Calculated properties

[rev-vdW-DF2] reaction Ru(Me-amd)2(CO)2(g) + 7/2 CH3OH(g) → Ru(s) + 11/2 CO(g) + 2 N2(g) + 8 CH4(g), Me-amd: N,N'-dimethylacetamidinate (remark: this method missed its lab check, putting depositions too far uphill): reaction energy (electronic) = 1.25 eV, thermodynamic driving force as ΔG of reaction at 200 °C, each gas at 1 bar = -6.96 eV, thermodynamic driving force as ΔG of reaction at 300 °C, each gas at 1 bar = -8.45 eV, thermodynamic driving force as ΔG of reaction at 400 °C, each gas at 1 bar = -9.92 eV
[rev-vdW-DF2] the reaction Mo(N(CH3)2)4(g) + 2 chd(g) → Mo(s) + 2 cyclo[CH2CH2CH2CH2CHCH](g) + 4 CH3NCH2(g), chd: 1,3-cyclohexadiene (remark: this method missed its lab check, putting depositions too far uphill): reaction energy (electronic) = 0.58 eV, thermodynamic driving force as ΔG of reaction at 200 °C, each gas at 1 bar = -1.81 eV, thermodynamic driving force as ΔG of reaction at 300 °C, each gas at 1 bar = -2.26 eV, thermodynamic driving force as ΔG of reaction at 400 °C, each gas at 1 bar = -2.71 eV